| Crystal | Space group | Case | Functional | Remark | Result |
|---|---|---|---|---|---|
| triclinic Ag₃Cu₃P₂S₈ | P1 | Mg in an interstitial position (Mgᵢ) | r2SCAN, against HSE06's band edges | - | donor ionization energy 1.12 eV; deepest defect transition level, from the nearer of the VBM and CBM 1.16 eV |
| tetragonal MgZnSn₂As₄ | I4̄ | Ir atom occupying a Sn lattice site (Ir(Sn)) | r2SCAN+rVV10, against HSE06's band edges | - | donor ionization energy 0.54 eV; acceptor ionisation energy (E_A − E_V) 0.78 eV; deepest defect transition level, from the nearer of the VBM and CBM 0.44 eV; defect emission peak energy 0.39 eV; classical energy barrier to non-radiative capture at the defect 0.26 eV |
| rhombohedral ZnIn₂SnO₆ | R3 | Zn-on-Sn antisite (Zn(Sn)) | r2SCAN, against HSE06's band edges | - | donor ionization energy 2.45 eV; acceptor ionisation energy (E_A − E_V) 1.44 eV; deepest defect transition level, from the nearer of the VBM and CBM 1.44 eV |
| monoclinic Mg₂Ge₂As₃P | C2 | Cu in an interstitial position (Cuᵢ) | r2SCAN, against HSE06's band edges | - | donor ionization energy 0.21 eV; acceptor ionisation energy (E_A − E_V) 1.56 eV; deepest defect transition level, from the nearer of the VBM and CBM 0.21 eV |
| triclinic In₄Sn₃O₁₂ | P1̄ | Zn in an interstitial position (Znᵢ) | a hydrogen-like model (on r2SCAN's band mass) | a hydrogen-like estimate | donor ionization energy 0.01 eV; deepest defect transition level, from the nearer of the VBM and CBM 0.04 eV |
| rhombohedral PtGe₆₄ | R3̄m | Ni in an interstitial position (Niᵢ) | r2SCAN, against HSE06's band edges | - | donor ionization energy 0.20 eV; deepest defect transition level, from the nearer of the VBM and CBM 0.15 eV |
| orthorhombic calcium titanate | - | Mn atom occupying a Ti lattice site (Mn(Ti)) | r2SCAN, against HSE06's band edges | - | donor ionization energy 3.21 eV; acceptor ionisation energy (E_A − E_V) 3.10 eV; deepest defect transition level, from the nearer of the VBM and CBM 0.82 eV |
| Y3BiO6 | R-3 | interstitial Zn | r2SCAN, against HSE06's band edges | - | donor ionization energy 2.43 eV; acceptor ionisation energy (E_A − E_V) 2.48 eV; deepest defect transition level, from the nearer of the VBM and CBM 1.41 eV |
| rhombohedral Sr₄HfO₆ | R3̄c | C in an interstitial position (Cᵢ) | r2SCAN, against HSE06's band edges | - | donor ionization energy 2.34 eV; acceptor ionisation energy (E_A − E_V) 3.79 eV; deepest defect transition level, from the nearer of the VBM and CBM 2.34 eV |
| La4Bi2O9 | P1 | Sn on Bi's site | r2SCAN, against HSE06's band edges | - | donor ionization energy 1.22 eV; acceptor ionisation energy (E_A − E_V) 2.38 eV; deepest defect transition level, from the nearer of the VBM and CBM 1.22 eV |
| monoclinic Ge₂SiSe₆ | C2/c | Bi atom occupying a Ge lattice site (Bi(Ge)) | r2SCAN+rVV10, against HSE06's band edges | - | donor ionization energy 1.59 eV; acceptor ionisation energy (E_A − E_V) 0.74 eV; deepest defect transition level, from the nearer of the VBM and CBM 0.74 eV |
| Bi3Te2S | P-3m1 | interstitial Br | a hydrogen-like model (on r2SCAN+rVV10's band mass) | a hydrogen-like estimate | donor ionization energy 0.00 eV; deepest defect transition level, from the nearer of the VBM and CBM 0.00 eV |